Si on C's site near the interface of nitrided SiO2 on the polar faces of 4H-SiC, 3.1 Å into the 4H-SiC from interface 2, the C face, (000-1), of 4H-SiC against nitrided SiO2, at a site bonded to 4 Si, Fermi level at the VBM of 4H-SiC, against Si and graphite | HISS (remark: one site in one model; not converged with the cell's size; not checked against measurements) | formation energy (charge +1): 2.77 eV
CHCHCH(ads) on NiAl(100) with Al termination | rev-vdW-DF2 (remark: this method missed its lab check) | formation energy (against CH4(g) and H2(g)): 1.73 eV
Ti substituting for W at the coincidence interface of tetragonal WSi2(110) with Ti-terminated TiN(111), substituting for W 3.4 Å from the interface plane, one solute atom per 0.71 nm², matched at 4:9 surface cells, rotated by 0.2°, TiN strained by 1.2% and 0.4% | r²SCAN (remark: not checked against measurements; an idealized interface, with no sites tried inside the TiN) | segregation energy from a substitutional site in bulk WSi2 (negative if bound): 0.03 eV
reaction Mo((CH3)3CN)2Cl2* → Mo(CH3C(CH2)(CH3)N)((CH3)3CN)Cl2* + H* on Mo(110) precovered with 9.1 CO per nm², slab area 1.75 × 10⁻¹⁴ cm² per cell | r²SCAN+rVV10//rev-vdW-DF2 (remark: the same calculation in rev-vdW-DF2 missed its lab check on clean surfaces' barriers; the surface itself rearranges; the layer rearranges into a higher form than its reference, and a lower one may exist; it may split as it lands; a ligand has nearly left the adsorbed molecule) | activation barrier from the adsorbed reactant: 0.93 eV
the aqueous cleavage of the Si-O bond of Si(C6H5)(OH)2-OSiH3 (a cluster model of a low-k film or a silane's monolayer) by HF, 3 further explicit waters, etchant at 1 mol/L, associative path | PBE0-D3(BJ)/SMD//B3LYP-D4 (remark: this method missed its lab check; the change with temperature is unreliable) | log10 of the Eyring rate per bond in s⁻¹ (80 °C, 1 mol/L of etchant): 3.2
gas-phase reaction Hf(OMe)4 → Hf(OMe)3 + OMe | a collision-limit estimate on CCSD(T)//PBE0-D3(BJ) (remark: not checked against measurements) | log10 of an upper bound on the high-pressure rate constant in s⁻¹ (200 °C): -34.7 | log10 of an upper bound on the high-pressure rate constant in s⁻¹ (300 °C): -25.1 | log10 of an upper bound on the high-pressure rate constant in s⁻¹ (400 °C): -18.3
the gas-phase insertion MoCl4 + SiHCl → Mo(SiHCl2)Cl3 | CCSD(T)//ωB97X-D3(BJ) (remark: the same calculation in ωB97M-V missed its lab check on transition metals' reaction enthalpies) | reaction enthalpy at 298 K: -209.9 kJ/mol
interstitial La in amorphous Na₂Si₂O₅, defect charge +3, energetically preferred site of each cell, arithmetic mean over cells | r²SCAN (remark: this method missed its lab check; a learned potential made the glass) | distance from La to its nearest atom: 2.37 Å
subsurface interstitial F under the Si-terminated Mo3Si(110) surface, the most weakly bound atom of an adsorbed layer of 4.4 F atoms/nm² (3 per cell), with the others left on the surface, most stable site 2.15 to 4.3 Å deep | r²SCAN+rVV10 on rescaled rev-vdW-DF2 geometries (remark: the same calculation in rev-vdW-DF2 missed its lab check on pure metals) | energy relative to F on the surface: 5.40 eV
porous methylated silica glass (SiCOH) containing two CH3 groups per three Si (modeled by Si₂₇C₁₈O₄₅H₅₄), reaction Si-CH3 + HBr → Si-Br + CH4 of one molecule with one Si-CH3 bond, for one representative 1.84 Å Si–C bond, attacked Si coordinated by 3 O and 1 C, leaving C by 3 H and 1 Si, at 110°, 111° and 112° to the breaking bond | PBE0-D3(BJ) on r²SCAN+rVV10 geometries (remark: the glass is a bond-switching model) | calculated gap of the cell at Γ (before the molecule comes): 7.77 eV | calculated gap of the cell at Γ (with the molecule beside it, before it reacts): 7.68 eV | calculated gap of the cell at Γ (at the transition state): 5.30 eV | calculated gap of the cell at Γ (in the product): 7.57 eV
TaSi₂ (tantalum disilicide) (P6₂22, no. 180), scandium diffusing by the vacancy mechanism, Ta-site substitutional–vacancy pair, vacancy also on the Ta site | PBEsol on r²SCAN geometries (remark: not checked against measurements) | solute-vacancy binding energy (positive if they attract): 0.12 eV
H-saturated Si(100)-(2×1) dimer surface, one H per dimer atom, reaction Si-H* + Sb(OEt)3 → Si-Sb(OEt)2* + EtOH (ligand exchange on a hydrogen-ended surface), slab model with a 1.18 nm² lateral cell | HSE06-D3(BJ)//r²SCAN+rVV10 (remark: not checked against measurements) | adsorption energy before reaction (negative if bound): -0.82 eV | reaction energy (from the separated reactants to the separated products): -0.64 eV | reaction energy (from the separated reactants to the adsorbed products, before desorption): -0.17 eV
GaN(10-10) facet whose top Ga atoms each carry one NH₂ and whose top N atoms each carry one H, etch step *Ga + *NH2 + HF(g) + HF(g) → *Ga-F + HF(g) + NH3(g) (HF turning NH2 into NH3, with a second HF as the proton's relay), simulation box with 0.99 nm² in-plane area | r²SCAN+rVV10 (remark: not checked against measurements; a higher saddle may lie on the way; the saddle covers only a later part of the step; the saddle covers only part of the step) | activation barrier (from the start of the path): 0.90 eV | transition-state energy (relative to the separated reactants): -1.34 eV | reverse barrier (from the adsorbed products): 0.57 eV | overall barrier (largest rise from any state to a later one, desorption included): 1.31 eV
amorphous InGaZnO4 of low density (5.53 g/cm³), O atom (bonded to 2 Ga and 1 Zn; 2.56 Å from the defect) at an O vacancy holding two H (charge 0; as two H on metals; the missing O was bonded to 3 In and 1 Ga; nearest metals Ga at 1.9 Å, In at 2.3 Å, In at 2.4 Å, In at 2.8 Å and Zn at 3.3 Å) | LAK on r²SCAN geometries (remark: such values missed their lab check; a learned potential made the glass; includes a lasting rearrangement of the glass) | quadrupole coupling C_Q of ¹⁷O: 5.01 MHz
the reaction HfH(NH2)F* → Hf(NH2)F* + H* on Hf/N-terminated HfN(100) | optB88-vdW//rev-vdW-DF2 (remark: the same calculation in rev-vdW-DF2 missed its lab check) | activation barrier from the adsorbed reactant: 0.65 eV
a-In–Ga–Zn–O with cation ratio In:Ga:Zn = 2:3:1, O atom (bonded to 1 In and 2 Ga; 3.52 Å from the defect) at an O vacancy holding one H (charge -1; as H on metal; the missing O was bonded to 1 In and 2 Ga; nearest metals In at 1.8 Å, Ga at 1.8 Å, Ga at 2.4 Å, Zn at 2.8 Å and In at 2.9 Å) | HSE06 on r²SCAN geometries (remark: such values missed their lab check; a learned potential made the glass; metals trap two of the electrons, and in HSE06 such forms are almost never as stable as charge +1) | quadrupole coupling C_Q of ¹⁷O: 5.94 MHz
the reaction NbF5* → NbF4* + F* on Si-terminated NbSi2(10-12) precovered with 6.5 CH3 per nm², 1.53 nm² cell | r²SCAN+rVV10//rev-vdW-DF2 (remark: the same calculation in rev-vdW-DF2 missed its lab check on clean surfaces' barriers; the surface itself rearranges; an adsorbed state may be short-lived; the layer rearranges into a higher form than its reference, and a lower one may exist; may include a further rebuilding of the surface; only an estimate, as no saddle converged) | activation barrier from the adsorbed reactant: 0.94 eV
gas-phase protolysis Nb((CH3)3CN)(N(CH3)2)3 + N2H4 → Nb((CH3)3CN)(N(CH3)2)2(NH2NH) + HN(CH3)2 | transition-state theory with Eckart tunneling on r²SCAN-D4//ωB97X-D3(BJ) (remark: the same calculation in ωB97M-V missed its lab check on rates) | log10 of the rate constant in cm³ molecule⁻¹ s⁻¹ (100 °C, high-pressure limit): -16.1 | log10 of the rate constant in cm³ molecule⁻¹ s⁻¹ (200 °C, high-pressure limit): -15.9 | log10 of the rate constant in cm³ molecule⁻¹ s⁻¹ (300 °C, high-pressure limit): -15.8 | log10 of the rate constant in cm³ molecule⁻¹ s⁻¹ (400 °C, high-pressure limit): -15.6
Cl loss from adsorbed AlCl₃ to give AlCl₂* and Cl* on Al/Ir-terminated IrAl(110) with 3.9 atoms/nm² of predeposited Al, slab area 1.02 × 10⁻¹⁴ cm² per cell | r²SCAN+rVV10//rev-vdW-DF2 (remark: the same calculation in rev-vdW-DF2 missed its lab check on clean surfaces' barriers; it may split as it lands) | activation barrier from the adsorbed reactant: 0.74 eV
a-In–Ga–Zn–O with cation ratio In:Ga:Zn = 1:1:2, O atom (neighbours Ga at 1.87 Å (which has 4 O), Ga at 1.87 Å (4 O), Zn at 1.92 Å (4 O)), quenched sample #7, defects: none, rearranged to lower energy, broadening: 1 eV, energy calibration: measured ZnO peak | r²SCAN with a full core hole (remark: such values missed their lab check; a learned potential made the glass) | onset of the O K-edge absorption (where the cross-section reaches 0.25 Mb): 532.53 eV | centroid of the O K-edge absorption (over 528 to 548 eV): 538.57 eV | peak energy of the O K-edge absorption (1st of 2 peaks): 536.3 eV | peak energy of the O K-edge absorption (2nd of 2 peaks): 539.3 eV
(101) surface of α-cristobalite SiO₂ with 4.9 Q³ silanols/nm², band of the Si-O stretch of OH bonded to Si (mixed with the motion of the slab's own bonds; the higher in wavenumber of 2 such; 2 modes per cell) at the reacting site after the step Ru(chd)(CO)3 → Ru(chd)(CO)2* + CO (chd = 1,3-cyclohexadiene), computational cell 1.6 nm² in area | GGA-PBEsol (remark: the product may have lower forms) | mean length of the stretching bonds: 1.626 Å
amorphous HfO₂ layer between (001)-oriented TiN electrodes, Ti atom (bonded to 6 N at 2.08 to 2.22 Å; bonded to the added N; in the electrode's outer plane) at interstitial N (2.2 Å into the amorphous HfO2 from the electrode's outer plane) in a stack | PBEsol ΔSCF on r²SCAN geometries (remark: atoms' shifts narrowly missed their lab check; one small model of the interface; the stack has a lower, rebuilt form; includes a wider rearrangement of the stack) | core-level Ti 2p binding-energy shift (relative to the same atom without the defect): 0.18 eV | initial-state part of the Ti 2p shift (relative to the same atom without the defect): 0.13 eV | final-state (screening) part of the Ti 2p shift (relative to the same atom without the defect): 0.05 eV
the aqueous cleavage of the Ti-O bond of Ti(OSiH3)2(OH)-OSiH3 (a cluster model of a silicate of Ti) by acid hydrolysis with H3O⁺, 3 further explicit waters, etchant at 1 mol/L, hydrolysis | ωB97M-V/C-PCM//B3LYP-D4 (remark: this method missed its lab check; the change with temperature is unreliable; the metal has fewer neighbors than in many solids, so may react far more easily than its film; the metal may hold too few waters; ωB97M-V's barriers on metals are below measured ones; forms with a further bridge, which can be much lower, were left out) | log10 of the Eyring rate per bond in s⁻¹ (80 °C, 1 mol/L of etchant): 3.0 | log10 of the Eyring rate per bond in s⁻¹ (160 °C, 1 mol/L of etchant): 2.7
the gas-phase dissociative ionization e⁻ + La(NEtMe)2(OH) → La(NEtMe)2⁺ (rearranged) + OH + 2 e⁻ | B2GP-PLYP-D3(BJ)//ωB97X-D3(BJ) (remark: not checked against measurements) | thermochemical threshold energy at 0 K: 9.63 eV
gaseous Ge(allyl)Me3, name: (allyl)trimethylgermane | G0W0@ωB97X-D3(BJ)//ωB97X-D3(BJ) | binding energy of occupied level 1 (counted from the highest, with levels of like energy grouped): 9.0 eV | binding energy of occupied level 2 (counted from the highest, with levels of like energy grouped): 10.5 eV | binding energy of occupied level 3 (counted from the highest, with levels of like energy grouped): 11.3 eV | binding energy of occupied level 4 (counted from the highest, with levels of like energy grouped): 12.5 eV | binding energy of occupied level 5 (counted from the highest, with levels of like energy grouped): 13.2 eV | binding energy of occupied level 6 (counted from the highest, with levels of like energy grouped): 13.8 eV
proton attached to N at the 180° (21-30) domain boundary in wurtzite-type AlN, an IDB* broken by a kink at every 2.5 cells, which steps forward by shifting these kinks along, carrying one defect of charge +1 on every 123 Å² of wall | r²SCAN+rVV10 | shortest bond of H (at its best place at the wall): 1.02 Å | Bader charge of H (at its best place at the wall): 0.27 e | shortest bond of H (in its preferred domain): 1.01 Å | Bader charge of H (in its preferred domain): 0.23 e
otherwise Cl-covered Si(001)-2×1, reaction I* + H* → HI(g) (recombinative desorption) at the two atoms of one dimer (Ge-I and Ge-H), 2.36 nm² cell | HSE06-D3(BJ)//r²SCAN+rVV10 (remark: r2SCAN+rVV10 missed its lab check on barriers) | activation barrier: 1.71 eV | reverse barrier (from the adsorbed products): 0.11 eV | overall barrier (largest rise from any state to a later one, desorption included): 2.49 eV
Pt segregated to the coincidence interface between Mo(110) and body-centered cubic Ta(110), Γ = 1/0.63 atoms/nm², 9:8 interface supercell, twisted by 19.5°, Ta lattice strained 1.1% and 1.1% | GGA-PBEsol (remark: the same calculation in r2SCAN missed its lab check; an idealized interface, with no sites tried inside the Ta; an atom of the conductor has entered the other material) | Rice-Wang change in the work of separation per solute atom (negative if embrittling) (solute on the Ta fracture surface): -1.40 eV
inverse spinel Zn₂SnO₄ (P4₁22), substitutional Re impurity at the Sn site | HSE06 | emission width at 300 K (hole capture at charge +1): 0.63 eV
gas-phase reaction AlH2(SiH3) → AlH + SiH4 | PBE0-D3(BJ) (remark: not checked against measurements) | activation entropy at 298 K and 1 bar (one step): -13 J/(mol K)
a-In–Ga–Zn–O with cation ratio In:Ga:Zn = 2:1:2, O atom (bonded to 3 In; 3.10 Å from the defect) at an O vacancy holding one H (charge +1; as H on metal; the missing O was bonded to 1 In, 1 Ga and 1 Zn; nearest metals Ga at 1.7 Å, In at 2.3 Å, Zn at 2.4 Å, In at 3.3 Å and Zn at 3.3 Å) | r²SCAN (remark: not checked against measurements; a learned potential made the glass; without the cell's charged background, about 0.2 eV higher per unit of positive charge; with the core hole its sign may differ) | initial-state O 1s binding-energy shift (relative to its element's mean in the defect-free film): 0.15 eV | initial-state O 1s binding-energy shift (relative to the same atom without the defect): 0.48 eV
reactant complex for gas-phase abstraction from Ta(CH₃)₃Cl₂ by CH₃ to give Ta(CH₂)(CH₃)₂Cl₂ and CH₄, in the doublet electronic state | PW6B95-D3(BJ)//ωB97X-D3(BJ) (remark: not checked against measurements) | enthalpy at 298 K relative to the separated reactants: -3.4 kJ/mol